Computed values

As dangling bond backed by two Ga and one As, near the Al₂O₃/As-terminated GaAs(001) interface, 1.2 Å into the GaAs from interface 1, the upper As-terminated (001) face of GaAs against Al2O3, total charge 0, reaction: As• + H2 → As-H + H by HSE06 hybrid DFT (remark: one path at one site in one model; the dangling bond's spin starts on another atom; not checked against measurements) => reaction energy at infinite separation of reactants and products 1.67 eV